crystal; system; functional; remark; ΔE vs. the undeformed cell [meV per atom]; mean in-plane stress (negative in compression) [GPa]
hexagonal lanthanum(III) oxide; +1.5% biaxial strain in the (0001) plane; PET-OMAD-S (machine-learned potential); doubtful: it relaxed to a cell whose proportions differ from the given one's by over 8%; 7.078; 4.187